{"formula": "InSb (F-43m) with Y on 3.12% of the In sites (4.5×10²⁰ cm⁻³)", "case": "periodic array of neutral dopants, at the undoped r2SCAN+rVV10 lattice, no spin-orbit coupling", "xc": "TASK on r2SCAN geometries", "remark": "not checked against measurements", "CB velocity ratio (doped/undoped, corrected for zone folding, at the EF expected for 1 e⁻ per dopant)": 0.98, "Bloch spectral weight of the unfolded CB where EF would lie if each dopant donated one electron [%]": 93, "contribution of yttrium orbitals to the conduction band at the hypothetical Fermi surface for one electron per dopant [%]": 1.1, "fraction of the conduction band on the replaced host atom prior to doping, at the filling level for one electron per dopant [%]": 1.5}
{"formula": "Sn_Ga defect near the interface between amorphous Al2O3 and the amorphous InGa3Zn2O8 beneath it", "case": "distance to interface 1 = 6.3 Å, in a-InGa3Zn2O8, O coordination number 4", "xc": "DFT-HSE06", "remark": "one site in one model", "net spin magnetic moment in charge state +1 [Bohr magnetons]": 0.00, "length of the shortest bond formed by the Sn atom, with O, charge state +1 [Å]": 1.981, "net atomic charge on the Sn atom from IAO population analysis, charge state +1 [e]": 1.74}